Task: estimate the HSE06 on r2SCAN geometries result for GaAs (F-43m) with Hg replacing 3.12% of the Ga atoms (6.9×10²⁰ cm⁻³) (neutral dopants arranged periodically, fixed undoped r2SCAN cell, without spin-orbit interaction) (remark: this method missed its lab check).
Answer: rise of the absorption edge 0.295 eV, optical effective mass of the holes 0.406 m_e and unscreened plasma energy 1.53 eV

Task: estimate the PBEsol on r2SCAN geometries result for an Pd atom inserted into amorphous ZrB2 (relaxation started from the biggest holes in the network, averaged over sites) (remark: not checked against measurements; a learned potential made the glass).
Answer: solution energy (against bulk Pd) -0.60 eV

Task: estimate the harmonic transition-state theory on RPBE//rev-vdW-DF2 result for the elementary step Rh(CH2CHCH2)(CO)2* + * → Rh(CH2CHCH2)(CO)* + CO* on Rh(100) (remark: it probably has a faster way to split).
Answer: log10 of the forward rate constant in s⁻¹ (200 °C) 12.9, log10 of the forward rate constant in s⁻¹ (300 °C) 13.0, log10 of the forward rate constant in s⁻¹ (400 °C) 13.1, log10 of the backward rate constant in s⁻¹ (300 °C, per site at unit coverages) 9.8 and log10 of the reaction probability per collision from the gas (300 °C) 0.0

Q: What does HSE06 on r2SCAN geometries give for an O atom (bonded to 2 In and 1 Zn; to 3 In and 1 Zn without the defect; 2.84 Å from the defect) at an O vacancy (charge +2; the missing O was bonded to 1 In and 2 Zn; nearest metals In at 2.2 Å, Zn at 2.7 Å, Zn at 2.8 Å, Zn at 2.8 Å and Zn at 3.0 Å) in amorphous oxide with a metal composition of In:Ga:Zn = 5:1:6 (remark: such values missed their lab check; a learned potential made the glass; includes a lasting rearrangement of the glass)?
A: The quadrupole coupling C_Q of ¹⁷O is 2.89 MHz.

Task: estimate the BEEF-vdW on rev-vdW-DF2 geometries result for an ordered monolayer of C6H6O (R-OH → RO* + ½ H2, R = phenyl) on clean (110) facet of RuAl (remark: not checked against measurements; r2SCAN+rVV10's magnetism here may be an artefact; a small difference, which magnifies errors; at one density or more, a ring has leant over, and binds through its carbons).
Answer: reaction energy per added molecule (on going from 3.19 to 3.99 per nm², negative if favourable) -0.1 eV

Q: What does HISS give for interstitial O near the interface of SiO2 on Si(110) (3.2 Å into the amorphous SiO2 from interface 1, bonded to 2 Si at charge 0, bonded to 1 H + 1 Si at charge -2, Fermi level at the VBM of Si, against O2 molecules) (remark: one site in one model; not checked against measurements)?
A: The formation energy (charge 0) is -2.32 eV.

Q: What does r2SCAN+rVV10 give for the band of the skeletal bend at N bonded to two C, Hf and Si (mixed with the skeletal bend at Si bonded to two C, N and O; Hf-O stretch of O bonded to Hf and Si; one mode per cell) at the reacting site after the step O-H* + SiMe2(NMe2)2 → O-SiMe2(NMe2)* + HNMe2 on hydroxylated monoclinic HfO2(-111) slab carrying 2.3 bridging and 2.3 terminal OH groups per square nanometer (simulation cell of 1.3 nm²) (remark: the product may have lower forms)?
A: The share of the named motion in the band is 32 %.

Task: estimate the r2SCAN molecular dynamics result for the recoil ejection of HCl from the surface of α-quartz SiO2(0001), initially bare and closed by siloxane bridges, with 7.0 HCl per nm² added (centre-of-mass kick of HCl away from the surface along its normal, HCl not covalently bonded, Cl uppermost, 1.44 nm² cell, 0 K) (remark: not checked against measurements).
Answer: outward kinetic energy left to the ClH(ClH)2 once it has escaped (estimated after a recoil of 0.208 eV) 0.01 eV and outward kinetic energy left to the HCl once it has escaped (estimated after a recoil of 0.664 eV) 0.35 eV

Task: estimate the r2SCAN+rVV10//rev-vdW-DF2 result for adsorbed cyclo-C(CO)CHCHCHCH on the (111) surface of platinum (remark: the same calculation in rev-vdW-DF2 missed its lab check on binding energies).
Answer: harmonic free energy of adsorption at 10 Pa (200 °C) -2.28 eV, harmonic free energy of adsorption at 10 Pa (300 °C) -1.97 eV and harmonic free energy of adsorption at 10 Pa (400 °C) -1.66 eV

Task: estimate the PBE0-D3(BJ) on r2SCAN+rVV10 geometries result for the reaction Hf-O + H2S → Hf-SH + H-O of one molecule with one Hf-O bond in amorphous-phase HfSiO4 (min. found across such bonds) (remark: barely checked against measurements; a learned potential made the glass; probably about 0.2 eV too low, to judge by coupled cluster on molecules; the search is unsure in glasses with a metal; the attacked bond doesn't fully break; a higher saddle may lie on the way).
Answer: transition-state energy (relative to the free gas and the empty glass) -0.37 eV

Task: estimate the HSE06 ΔSCF on r2SCAN geometries result for a Ga atom (neighbours O at 1.79, 1.83 and 1.87 Å; H at 1.64 Å; nearest metal Ga at 3.04 Å; 1.64 Å from the defect) at an O vacancy holding one H (charge +1; as H on metal; the missing O was bonded to 1 In and 2 Ga; nearest metals Ga at 1.7 Å, Ga at 1.8 Å, In at 2.6 Å, Ga at 3.3 Å and In at 3.7 Å) in amorphous In-Ga oxide (In:Ga = 1:5) (remark: not checked against measurements; a learned potential made the glass; without the cell's charged background, about 0.2 eV higher per unit of positive charge).
Answer: core-level Ga 2p binding-energy shift (relative to its element's mean in the defect-free film) 0.09 eV

Q: What does DFT (LDA) give for the antiparallel AbC AccA stacking of a GaSe-prototype AlSe layer on a HfSe2 layer (registry given bottom first, anions in caps, strained to a shared lattice constant a) (remark: not checked against measurements)?
A: The valence band maximum relative to the vacuum above is -5.496 eV and the conduction band minimum relative to the vacuum above is -5.179 eV.